Calculated properties

According to DFT (r2SCAN), SnAg2CaS4 (space group No. 111) has a density of 4.05 g/cm³, an energy above competing phases of 72 meV/atom and a cohesive energy of 3.65 eV/atom.
At the DFT (r2SCAN) level, BeFe (space group No. 221) (nonmagnetic calculation) shows a density of 6.22 g/cm³, a cohesive energy of 3.96 eV/atom and a states at Fermi level of 1.577 per eV per atom.